First-principles data

According to HSE06, N on Si's site near the interface of pseudomorphic Si0.75Ge0.25 on Si(001) (0.3 Å into the Si from interface 1, at a site bonded to 4 Si) (remark: one site in one model; this method missed its lab check; includes rebonding) has an E_T,vert(+1→0) − E_V(Si0.75Ge0.25) of 0.49 eV, an ionic relaxation energy in charge state 0 after a vertical transition from charge state +1 of 0.36 eV, an E_T,vert(0→+1) − E_V(Si0.75Ge0.25) of -0.26 eV, an ionic relaxation energy in charge state +1 after a vertical transition from charge state 0 of 0.39 eV and an offset ΔQ of the potential energy minima in the configuration coordinate diagram, +1/0 of 5.4 amu^½ Å.